Compound  Space group  System  Functional  Phonon thermal conductivity κph in the direction where it is highest, from the Boltzmann equation with r2SCAN at 900 K [W/m-K]  Isotopically pure average lattice thermal conductivity at 900 K (r2SCAN, BTE) [W/m-K]  Relative weight of four-phonon processes in the scattering of heat-conducting phonons at 900 K (r2SCAN Boltzmann transport) [%]  Phonon MFP at 50% of cumulative κL at 900 K from the Boltzmann transport equation with r2SCAN [nm]  κ_lat along the a axis at 900 K from the phonon Boltzmann equation in r2SCAN [W/m-K]  BTE-calculated b-direction phonon thermal conductivity κph at 900 K in r2SCAN [W/m-K]
Al4SiO8  C2/m, #12  temperature: 900  DFT-r2SCAN  12.07  8.29  10.4  9.9  5.37  12.07